Simulation summary

When AgTaP2 [R-3m] is calculated with PET-OMAD-S (machine-learned potential) (remark: without LO-TO splitting), the highest optical phonon frequency at Γ is 329 cm^-1.
We ran GW (G0W0@PBE) on wurtzite zinc oxide [P63mc] and found that its computed smallest direct gap is 1.739 eV. When it is measured, the band gap is 3.2 eV (wurtzite).